{"compound": "N dangling bond (backed by three Ga) with added F near the interface of Al2O3 on GaN(0001)", "system": "1.3 Å into the GaN from interface 2, the N face, (000-1), of GaN against Al2O3", "method": "HSE06", "remark": "one site in one model; the site was built around H, so may be tight; a lower structure may be missing; the passivant doesn't stay bonded at the defect; the defect moves or rebonds away from this site; not checked against measurements", "binding energy (positive if bound) relative to interstitial F 5.1 Å into the GaN (Fermi level at mid-gap of GaN) [eV]": 2.03, "binding energy (positive if bound) relative to interstitial F 5.1 Å into the GaN (Fermi level at the CBM of GaN) [eV]": 1.66}